DFT results

r²SCAN+rVV10 run on Pm-3n W(100) on Fd-3m ScNi2(110), fit 4 finished: work of separation = 4.99 J/m², shortest distance across = 2.33 Å, contact potential = 0.955 eV
r²SCAN+rVV10 run on Pt6Si5(001) [P2_1/m]/NbBO4(100) [I4_1/amd] (remark: this method failed a lab check: work of separation) finished: work of separation = 1.47 J/m²
r²SCAN+rVV10 run on Pnma GeSe(100) on P21/c Ba2Bi2O5(100) finished: work of separation = 0.560 J/m², shortest distance across = 1.84 Å, interface dipole = 1.61 eV
r²SCAN+rVV10 run on TiAl(101) [P4/mmm]/Sm(0001) [P6_3/mmc] finished: work of separation = 2.76 J/m², shortest distance across = 2.92 Å, contact potential = 1.06 eV
r²SCAN+rVV10 run on LiI(111) [Fm-3m]/CaTiSiO5(100) [P2_1/c] finished: work of separation = 0.588 J/m², shortest distance across = 1.83 Å, interface dipole = -0.231 eV
r²SCAN+rVV10 run on Pd2Ge(10-10) [P-62m]/V3S(110) [I-42m] finished: work of separation = 2.86 J/m², shortest distance across = 2.42 Å, contact potential = 1.13 eV
r²SCAN+rVV10 run on Sn(110) [I4_1/amd]/Ni2Si(001) [Pnma], coincidence cell 2 finished: work of separation = 2.44 J/m², shortest distance across = 2.51 Å, contact potential = -0.208 eV
r²SCAN+rVV10 run on Cu2WS4(001) [I-42m]/Ta3N5(110) [Cmcm] finished: work of separation = 0.425 J/m², shortest distance across = 2.83 Å, interface dipole = -0.552 eV
r²SCAN+rVV10 run on Si3Ge(110) [P-4m2] [diamond structure (100)]/SrO(100) [Fm-3m] finished: work of separation = 1.20 J/m², shortest distance across = 1.69 Å, interface dipole = 3.16 eV
r²SCAN+rVV10 run on BAs(110) [F-43m]/MgAl2O4(110) [Fd-3m] finished: work of separation = 1.49 J/m², shortest distance across = 1.44 Å, interface dipole = 1.55 eV
r²SCAN+rVV10 run on CuAu3(110) [Pm-3m]/MnIr(110) [P4/mmm] finished: work of separation = 3.68 J/m², shortest distance across = 2.54 Å, contact potential = -0.112 eV
r²SCAN+rVV10 run on Fm-3m BaO(100) on P-4m2 InGaP2(001) [zincblende (100)], fit 2 finished: work of separation = 1.24 J/m², shortest distance across = 1.89 Å, interface dipole = -2.93 eV
r²SCAN+rVV10 run on Ti8Se3(001) [C2/m]/Cu(111) [Fm-3m], coincidence cell 3 finished: work of separation = 2.80 J/m², shortest distance across = 2.38 Å, contact potential = -1.18 eV
r²SCAN+rVV10 run on CuBSe2(101) [I-42d]/GeS(001) [Pnma] finished: work of separation = 0.530 J/m², shortest distance across = 2.23 Å, interface dipole = 0.0313 eV
r²SCAN+rVV10 run on Ca2Sn(101) [Pnma]/La2O2Se(01-11) [P-3m1] finished: work of separation = 0.807 J/m², shortest distance across = 2.26 Å, interface dipole = 0.484 eV
r²SCAN+rVV10 run on CsS(101) [Immm]/Y3TaO7(100) [C222_1] finished: work of separation = 0.895 J/m², shortest distance across = 2.82 Å, interface dipole = -0.470 eV